Calculated properties

crystal	system	functional	result
4H-silicon carbide	Gd_Si, 2a site, CN = 4 (C), d_avg = 1.88 Å	r²SCAN	Bader charge of the Gd atom in charge state +1 1.74 e; Bader charge of the Gd atom in charge state 0 1.69 e; Bader charge of the Gd atom in charge state -1 1.68 e
β-gallium(III) oxide	Gd_Ga, 4i Wyckoff site, 6 O neighbours, mean distance 2.00 Å	r²SCAN	Bader charge of the Gd atom in charge state 0 2.19 e
wurtzite aluminum nitride	Gd_Al	r²SCAN	Bader charge of the Gd atom in charge state 0 1.86 e